DFT results

Compound, System, Functional, Remark, Result
solid Re(Me)4O, "molecular crystal, space group C2/c, 2 formula units per primitive cell", r2SCAN+rVV10//rev-vdW-DF2, the same calculation in rev-vdW-DF2 missed its lab check on differences between like compounds; melting and decomposition are ignored, log10 vapour pressure (Pa) at -50 °C -2.5; log10 vapour pressure (Pa) at 0 °C 0.6; log10 vapour pressure (Pa) at 25 °C 1.8; log10 vapour pressure (Pa) at 50 °C 2.8; sublimation temperature at 1 Torr vapor pressure 306 K
solid Bi(iPr)3, "molecular crystal, space group Pc, 2 formula units per primitive cell", r2SCAN-D4//rev-vdW-DF2, "the same calculation in rev-vdW-DF2 missed its lab check on differences between like compounds; melting and decomposition are ignored; this method overstates metal-organics' vapor pressures, on average over tenfold; the crystal's vibrations may need more k-points", log10 vapour pressure (Pa) at -25 °C 0.9; log10 vapour pressure (Pa) at 25 °C 3.4; log10 vapour pressure (Pa) at 75 °C 5.3; sublimation temperature at 1 Torr vapor pressure 270 K
solid Al2(C17H32N3)2(OMe)2(Me)2 (C17H32N3 has SMILES CCN(CC)C(=NC1CCCCC1)[N-]C1CCCCC1), "molecular crystal, space group C2/c, 2 formula units per primitive cell", rev-vdW-DF2, "this method missed its lab check on differences between like compounds; melting and decomposition are ignored; this method overstates metal-organics' vapor pressures, on average over tenfold; this functional's sublimation energies depend on the pseudopotentials", log10 vapour pressure (Pa) at 25 °C -10.9; log10 vapour pressure (Pa) at 200 °C 0.6; log10 vapour pressure (Pa) at 250 °C 2.4; log10 vapour pressure (Pa) at 300 °C 4.0; sublimation temperature at 1 Torr vapor pressure 514 K
solid Mg(C8H20N2)(hfac)2 (C8H20N2 has SMILES CCN(CC)CCN(C)C), "molecular crystal, space group P21/c, 4 formula units per primitive cell, an ordered model of a disordered crystal", r2SCAN+rVV10//rev-vdW-DF2, the same calculation in rev-vdW-DF2 missed its lab check on differences between like compounds; melting and decomposition are ignored, log10 vapour pressure (Pa) at 25 °C -5.1; log10 vapour pressure (Pa) at 50 °C -3.3; log10 vapour pressure (Pa) at 100 °C -0.4; log10 vapour pressure (Pa) at 150 °C 1.8; sublimation temperature at 1 Torr vapor pressure 431 K
ZnBr2 in the solid state, "framework structure, space group I41/acd, 16 formula units per primitive cell", r2SCAN-D4//rev-vdW-DF2, the same calculation in rev-vdW-DF2 missed its lab check on differences between like compounds; melting and decomposition are ignored, log10 vapour pressure (Pa) at 25 °C -10.2; log10 vapour pressure (Pa) at 250 °C 0.0; log10 vapour pressure (Pa) at 300 °C 1.1; log10 vapour pressure (Pa) at 350 °C 2.1; sublimation temperature at 1 Torr vapor pressure 623 K
solid Ni(tBu-dad)2, "molecular crystal, space group P21/c", r2SCAN-D4//rev-vdW-DF2, "the same calculation in rev-vdW-DF2 missed its lab check on differences between like compounds; melting and decomposition are ignored; this method overstates metal-organics' vapor pressures, on average over tenfold", log10 vapour pressure (Pa) at 25 °C -2.6; log10 vapour pressure (Pa) at 125 °C 2.3; log10 vapour pressure (Pa) at 175 °C 3.8; log10 vapour pressure (Pa) at 225 °C 5.1; sublimation temperature at 1 Torr vapor pressure 395 K
solid Pb(C14H23)2 (C14H23 has SMILES CC(C)c1cc(C(C)C)c(C(C)C)[cH-]1), "molecular crystal, space group P-1, 1 formula unit per primitive cell", r2SCAN-D4//rev-vdW-DF2, "the same calculation in rev-vdW-DF2 missed its lab check on differences between like compounds; melting and decomposition are ignored; this method overstates metal-organics' vapor pressures, on average over tenfold; a very soft mode may overstate the entropy and pressure", log10 vapour pressure (Pa) at 25 °C -2.4; log10 vapour pressure (Pa) at 125 °C 3.3; log10 vapour pressure (Pa) at 175 °C 5.2; log10 vapour pressure (Pa) at 225 °C 6.7; sublimation temperature at 1 Torr vapor pressure 372 K
solid Tl(diglyme)(hfac), "molecular crystal, space group Pnma, 4 formula units per primitive cell", PBE0-D4//rev-vdW-DF2, "the same calculation in rev-vdW-DF2 missed its lab check on differences between like compounds; melting and decomposition are ignored; this method overstates metal-organics' vapor pressures, on average over tenfold; a very soft mode may overstate the entropy and pressure", log10 vapour pressure (Pa) at 25 °C -2.7; log10 vapour pressure (Pa) at 75 °C 0.2; log10 vapour pressure (Pa) at 125 °C 2.3; log10 vapour pressure (Pa) at 175 °C 4.0; sublimation temperature at 1 Torr vapor pressure 393 K
solid Pb(C9H10NS2)2 (C9H10NS2 has SMILES CN(Cc1ccccc1)C(=S)[S-]), "molecular crystal, space group P2/c, 2 formula units per primitive cell", r2SCAN-D4//rev-vdW-DF2, "the same calculation in rev-vdW-DF2 missed its lab check on differences between like compounds; melting and decomposition are ignored; this method overstates metal-organics' vapor pressures, on average over tenfold", log10 vapour pressure (Pa) at 25 °C -13.8; log10 vapour pressure (Pa) at 275 °C 1.3; log10 vapour pressure (Pa) at 325 °C 2.8; log10 vapour pressure (Pa) at 375 °C 4.1; sublimation temperature at 1 Torr vapor pressure 573 K
solid V(NMe2)4, "molecular crystal, space group P-1, 4 formula units per primitive cell", r2SCAN-D4//rev-vdW-DF2, "the same calculation in rev-vdW-DF2 missed its lab check on differences between like compounds; melting and decomposition are ignored; this method overstates metal-organics' vapor pressures, on average over tenfold", log10 vapour pressure (Pa) at -25 °C 0.0; log10 vapour pressure (Pa) at 75 °C 4.7
Fe3(CO)9Te2 in the solid state, "molecular crystal, space group P-1, 2 formula units per primitive cell", r2SCAN-D4//rev-vdW-DF2, "the same calculation in rev-vdW-DF2 missed its lab check on differences between like compounds; melting and decomposition are ignored; this method overstates metal-organics' vapor pressures, on average over tenfold", log10 vapour pressure (Pa) at 25 °C -2.1; log10 vapour pressure (Pa) at 50 °C -0.5; log10 vapour pressure (Pa) at 100 °C 1.9; log10 vapour pressure (Pa) at 150 °C 3.8; sublimation temperature at 1 Torr vapor pressure 378 K
solid Bi2(Et)4Te, "molecular crystal, space group P43212, 4 formula units per primitive cell", r2SCAN+rVV10//rev-vdW-DF2, the same calculation in rev-vdW-DF2 missed its lab check on differences between like compounds; melting and decomposition are ignored; a very soft mode may overstate the entropy and pressure, log10 vapour pressure (Pa) at 25 °C -5.4; log10 vapour pressure (Pa) at 100 °C -0.6; log10 vapour pressure (Pa) at 150 °C 1.6; log10 vapour pressure (Pa) at 200 °C 3.4; sublimation temperature at 1 Torr vapor pressure 437 K
solid Cr(C13H15)2 (C13H15 has SMILES CC(C)(C)[c-]1ccc2ccccc21), "molecular crystal, space group P21/c, 2 formula units per primitive cell", rev-vdW-DF2, "this method missed its lab check on differences between like compounds; melting and decomposition are ignored; this method overstates metal-organics' vapor pressures, on average over tenfold; this functional's sublimation energies depend on the pseudopotentials", log10 vapour pressure (Pa) at 25 °C -6.8; log10 vapour pressure (Pa) at 150 °C 0.4; log10 vapour pressure (Pa) at 200 °C 2.2; log10 vapour pressure (Pa) at 250 °C 3.7; sublimation temperature at 1 Torr vapor pressure 470 K
solid Zn2(C6H12NS2)4 (C6H12NS2 has SMILES CCN(C(=S)[S-])C(C)C), "molecular crystal, space group P21/c, 2 formula units per primitive cell", r2SCAN+rVV10//rev-vdW-DF2, the same calculation in rev-vdW-DF2 missed its lab check on differences between like compounds; melting and decomposition are ignored, log10 vapour pressure (Pa) at 200 °C 0.4; log10 vapour pressure (Pa) at 250 °C 2.1; log10 vapour pressure (Pa) at 300 °C 3.5
solid Mg(C2H12B2N)2(dme) (C2H12B2N has SMILES [BH3-][N+]([BH3-])(C)C), "molecular crystal, space group C2/c, 4 formula units per primitive cell", r2SCAN+rVV10//rev-vdW-DF2, the same calculation in rev-vdW-DF2 missed its lab check on differences between like compounds; melting and decomposition are ignored, log10 vapour pressure (Pa) at 25 °C -5.2; log10 vapour pressure (Pa) at 150 °C 1.1; log10 vapour pressure (Pa) at 200 °C 2.7; log10 vapour pressure (Pa) at 250 °C 4.0; sublimation temperature at 1 Torr vapor pressure 454 K
solid Ti2(dmae)4(C2H4O2)2 (C2H4O2 has SMILES [O-]CC[O-]), "molecular crystal, space group P-1, 1 formula unit per primitive cell", rev-vdW-DF2, "this method missed its lab check on differences between like compounds; melting and decomposition are ignored; this method overstates metal-organics' vapor pressures, on average over tenfold; this functional's sublimation energies depend on the pseudopotentials", log10 vapour pressure (Pa) at 25 °C -6.8; log10 vapour pressure (Pa) at 175 °C 0.9; log10 vapour pressure (Pa) at 225 °C 2.4; log10 vapour pressure (Pa) at 275 °C 3.6; sublimation temperature at 1 Torr vapor pressure 489 K